Computed values

Within r²SCAN+U with independent particles and HSE06's gap, Mo₂O₅ (C2/c) (gap: HSE06, wavelength: 193, thickness: 500) is found to have a spread of the onset of absorption between polarisations of 0.31 eV, an absorption coefficient at 193 nm of 87.70 per μm, a limiting solar efficiency of a film 500 nm thick of 28.2 % and an electronic permittivity by independent particles of 9.02.
Pb₄La₄Ti₇O₂₄ (P3) (gap: own, wavelength: 775, thickness: 500) was studied in r²SCAN with independent particles and r²SCANh's gap, where its spread of the onset of absorption between polarisations equals 0.07 eV, its absorption coefficient at 775 nm equals 0.00 per μm, its limiting solar efficiency of a film 500 nm thick equals 1.5 %, its electronic permittivity by independent particles equals 5.92 and its Abbe number equals 18.0.